DFT results

* BaAg6O4 [Pnna], at 300 kelvin: r2SCAN phonon frequency at which cumulative κ_lat reaches 50% of the total 23 cm^-1, phonon frequency at which cumulative κ_lat reaches 90% of the total 136 cm^-1